DFT results

r2SCAN molecular dynamics predicts that one impact of a neutral 75 eV Ar atom on bare Si(100), with buckled dimers (p(2×2)) (incident along the normal, on a line that passes 1.79 Å from Si at the top and 0.84 Å from Si 1.4 Å below the top, slab at 0 K, depths below the host's highest atom, negative above it) (remark: one trajectory, not a mean) has a potential energy change at 0.7 fs of 0.01 eV, a potential energy change at 4.1 fs of 0.12 eV, a potential energy change at 7.5 fs of 0.60 eV, a potential energy change at 11 fs of 2.03 eV, a potential energy change at 14.4 fs of 5.19 eV and a potential energy change at 18 fs of 10.43 eV.